| crystal | symmetry | case | functional | remark | result |
|---|---|---|---|---|---|
| Li2AgAsS4 | I-42m | (100) surface, 11.1 Å film | r²SCAN | - | electron affinity 4.59 eV |
| Y₃Mn₂Ni₇ | C2/m, no. 12 | Re_Mn, 1-in-6 replacement | DFT-LDA | - | density of states within about 0.4 eV of the Fermi level 0.948 states/eV per atom; spin polarisation near the Fermi level -9.50 %; net spin moment of the cell 14.64 μB; largest spin moment on one atom 2.698 μB |
| CaCuBi | P4/nmm, no. 129 | - | r²SCAN | - | elastic constant C33 81.08 GPa; elastic constant C44 23.94 GPa; Poisson's ratio (Hill average) 0.278; longitudinal speed of sound in a polycrystal 3.448 km/s; transverse speed of sound in a polycrystal 1.913 km/s; elastic Debye temperature 218.8 K |
| Ba₃YSb₃ | C2/c, no. 15 | Sr_Ba (4-fold site), 1-in-12 replacement | MS0 | - | calculated widest gap near the Fermi level 0.594 eV; calculated gap between filled and empty levels 0.594 eV |
| CaZr₄Zn₅ (110) surface | P4/mmm, no. 123 | film thickness 7.1 Å | vdW-DF-C09 | doubtful: it includes the strain energy of another functional's geometry | surface energy 1.89 J/m2 |
| ordered YSc₀.₇₅In₀.₂₅N₂ | P2/m, no. 10 | V_N[0] (site 2 of 4), 32-atom simulation cell, with respect to the elemental phases | PET-OMat-S (machine-learned potential) | - | formation energy 3.60 eV |
| MgYHgTl | F-43m | - | GGA-PBEsol | - | longitudinal speed of sound in a polycrystal 3.137 km/s; transverse speed of sound in a polycrystal 1.526 km/s; elastic Debye temperature 178.8 K |
| ScTi₂Ru₃ | P4/mmm, no. 123 | Au_Ru (next to 6 Ru and 8 Ti), 1-in-12 replacement | r²SCAN | - | lattice constant a 3.119 Å; lattice constant c 9.416 Å; mean distance from the doped site to its 14 nearest neighbours 2.892 Å; change in volume per atom 1.614 % |
| Ba₃Pt₇Cu₂ | R3̄m, no. 166 | Pt_Cu[0], periodic cell with 36 atoms | r²SCAN+SOC | - | density of states within about 0.4 eV of the Fermi level 0.455 states/eV per atom |
| Au₃InAl | P2₁/m, no. 11 | - | r²SCAN | - | density of states within about 0.2 eV of the Fermi level 0.264 states/eV per atom |
| SbNS | P2₁/c, no. 14 | - | HSE06+D3(BJ) | - | calculated band gap 1.77 eV |
| Pb₃Sn₂S₂Se₃ | R3m, no. 160 | - | r²SCAN | - | volume 27.5 Å³/atom |
| LaAuCu₄ | F4̄3m, no. 216 | - | LAK | - | density of states within about 0.4 eV of the Fermi level 0.450 states/eV per atom |
| BaRh₂Zn | R3̄m, no. 166 | - | MACE-MPA-0 (machine-learned potential) | - | formation energy -0.29 eV/atom |
| Hf₅Si₄ | P3̄1m, no. 162 | V_Hf[0] (8-fold site), 54-atom supercell, Si-rich conditions | WC | doubtful: it includes the strain energy of another functional's geometry | formation energy 1.64 eV |
| TiSn₂O₆ | P4₂/mnm, no. 136 | F_O (site 2 of 2), 1-in-24 replacement | r²SCAN | - | calculated widest gap near the Fermi level 2.250 eV; calculated gap between filled and empty levels 0.000 eV |
| vacancy-ordered double perovskite rubidium hexachlorohafnate (111) surface | - | film thickness 11.7 Å | r²SCAN+rVV10 | - | calculated band gap 4.61 eV |
| Cs4RbCuSb2 | R-3m | (10-10) surface, 9.1 Å film | r²SCAN+rVV10 | - | surface energy 0.34 J/m2 |
| Fe₂ZrO₅ | Cmcm, no. 63 | V_O[0] (next to 2 Fe and 2 Zr), periodic cell with 48 atoms | GGA-PBEsol | doubtful: the moment doesn't fit the electron count, so bands are partly filled on this k-mesh | net spin moment of the cell 0.913 μB; largest spin moment on one atom 3.676 μB |
| Ir2Co2PtAl5 | P-1 | - | r²SCAN | - | lattice constant a 4.059 Å; lattice constant b 5.138 Å; lattice constant c 6.874 Å |
| VRh (100) surface | Cmmm, no. 65 | film thickness 14.4 Å | HISS | - | work function 4.57 eV |
| SrNiZnGe₂ | F222, no. 22 | - | DFT-LDA | - | volume 17.6 Å³/atom |
| InGa2B2P5 | R3m | - | r²SCAN | doubtful | electron effective mass 0.25 m_e |
| ordered Hf₀.₇₅Zr₀.₂₅S₁.₂₅Te₀.₇₅ | Pm, no. 6 | V_Te[0] (next to 1 Hf and 2 Zr), periodic cell with 24 atoms | r²SCAN | doubtful: the moment doesn't fit the electron count, so bands are partly filled on this k-mesh | net spin moment of the cell 1.768 μB; largest spin moment on one atom 0.331 μB |
| Ag6Zn6Sn | C2/m | Mg substituting for Zn (site 1 of 2), 1 in 12 | PET-OMAD-S (machine-learned potential) | - | substitution energy -0.03 eV |
| V₅W₄Ru (101) surface | P4/mmm, no. 123 | film thickness 8.9 Å | HSE | - | density of states within about 0.2 eV of the Fermi level 0.541 states/eV per atom |
| ordered In₀.₆Ga₀.₄As₀.₂Sb₀.₈ | C2, no. 5 | Si_Ga (site 2 of 2), 1-in-6 replacement | MACE-MPA-0 (machine-learned potential) | - | substitution energy 0.97 eV |
| Ca₂LaAgF₈ | I4/mmm, no. 139 | - | ωB97X | - | calculated widest gap near the Fermi level 10.41 eV; calculated gap between filled and empty levels 10.41 eV |
| Sc2NiAg | P4/mmm | neutral Sc vacancy, 32-atom cell, from the pure elements | r²SCAN | - | formation energy 1.55 eV |
| MgCuAs (101̄0) surface | P6₃mc, no. 186 | film thickness 17.7 Å | r²SCAN+rVV10 | - | surface energy 1.36 J/m2 |
| strontium nickelate | P6₃mc, no. 186 | - | LDA+U | - | hole mass (harmonic mean over directions) 1.763 m_e |
| VPd₈ | I4/mmm, no. 139 | Pt_Pd (next to 10 Pd and 2 V), 1-in-24 replacement | r²SCAN+SOC | - | density of states within about 0.4 eV of the Fermi level 0.996 states/eV per atom |